Formula; Case; Theory; Remark; Closest titanium–nitrogen distance, charge state -3 [angstrom]; Δr(Ti) from the lattice site, q = -3 [angstrom]; Closest titanium–nitrogen distance, charge state -4 [angstrom]; Δr(Ti) from the lattice site, q = -4 [angstrom]
α-trisilicon tetranitride; substitutional titanium impurity at the silicon site, 6c site, 4-fold coordinated by nitrogen, average site–N distance 1.74 Å; DD-RSH-CAM; this charge state isn't settled; 1.98; 0.33; 1.99; 0.41